DFT results

| Formula | Symmetry | Method | Remark | Formation energy referenced to the R3 phases of Pt<sub>3</sub>SSe<sub>5</sub> and Pt<sub>3</sub>STe<sub>5</sub> [meV per atom] |
|---|---|---|---|---|
| Pt<sub>3</sub>STe<sub>3</sub>Se<sub>2</sub> | R3, #146 | DFT (r2SCAN) | doubtful: it includes the strain energy of another functional's geometry | 14.56 |